compound & symmetry & theory & volume per atom [Å^3/atom] \\
\hline
Gd1 Na1 Te2 & R$\bar{3}$m, No. 166 & r2SCAN+rVV10 & 31.6 \\
C2 Li2 Mg1 O6 & P$\bar{1}$, No. 2 & DFT-r2SCAN & 9.3 \\